DFT results

crystal & case & method & remark & initial-state ΔBE(Zn 1s) vs. the Zn mean in the defect-free film [eV] & initial-state Zn 1s core-level shift (CLS) from the same atom's binding energy in the pristine structure [eV] \\
\hline
non-crystalline InGaZnO$_4$ formed by cooling at 3 kelvin per picosecond & Zn atom (bonded to 5 O; 3.60 Å from the defect) at interstitial H (charge -1; as H on metal; nearest metals Zn at 1.8 Å, In at 2.0 Å, In at 2.4 Å, Ga at 2.7 Å and Ga at 2.7 Å) & r2SCAN meta-GGA & not checked against measurements; a learned potential made the glass; usually not the lowest form at this charge; without the cell's charged background, about 0.2 eV higher per unit of positive charge; with the core hole its sign may differ & -0.35 & -0.12 \\